DFT results

reaction Ru(CH3)Cp(CO)2* → Ru(CH2)Cp(CO)2* + H* on Ru(0001) precovered with 10.1 H per nm², 1.59 nm² surface supercell by harmonic transition-state theory on r²SCAN+rVV10//rev-vdW-DF2 (remark: the same calculation in rev-vdW-DF2 missed its lab check on clean surfaces' barriers; the search may have missed a lower arrangement of the layer; may be too fast, as any rise to the separated fragments isn't counted) → log₁₀ of the forward rate constant k_f (s⁻¹) at 200 °C 9.3, log₁₀ of the forward rate constant k_f (s⁻¹) at 300 °C 10.0, log₁₀ of the forward rate constant k_f (s⁻¹) at 400 °C 10.4, log10 of the probability of reaction per impinging gas molecule at 300 °C, provided the layer does not block it 0.0
corundum (Al2O3), complex of C replacing O and Ga replacing Al, charge +3, spin 1/2, about C1 symmetry, nucleus: O with 1 C at 1.40 Å and 3 Al at 1.90 to 2.21 Å, 1.4 Å from the atom with the most spin by r²SCAN on HSE06 geometries (remark: in a test radical the isotropic part was over 25% off the all-electron value) → ¹⁷O Fermi contact term -17.2 MHz, anisotropic part b of the ¹⁷O hyperfine interaction (A∥ = a_iso + 2b) -14.7 MHz
the aqueous reaction H2O2 + Ge(GeH3)3(OGeH3) → Ge(OOH)(GeH3)3 + GeH3(OH), undissociated molecules at 1 mol/L in pure water, no explicit solvent by ωB97M-V/C-PCM//B3LYP-D4 (remark: checked against only a few measurements) → Gibbs free energy change for the reaction at 25 °C 1.0 kJ/mol
MgZnSe2 (P-4m2), Ag on Mg's site, an ordered alloy by DD-RSH-CAM (remark: a lower state may be missing; this method missed its lab check on levels) → 0–0 transition energy for electron capture starting from charge state 0 2.73 eV, relaxation energy for electron capture in charge state 0 0.29 eV, mean phonon energy E_ph for capture of an electron by the 0 charge state 28 meV, Huang–Rhys factor (lower bound) for electron capture in the 0 charge state 10.4, classical CC-diagram barrier to nonradiative electron trapping by a defect of charge 0 5.08 eV, PL peak position for radiative electron capture by the 0 charge state 2.44 eV